Calculated properties

- InGaZnO₄ (amorphous), Ga atom (bonded to 4 O at 1.81 to 1.90 Å), defect-free, quenched sample 3: HSE06 on r2SCAN geometries (remark: such values missed their lab check; a learned potential made the glass) quadrupole interaction constant C_Q of the ⁷¹Ga nucleus 10.8 MHz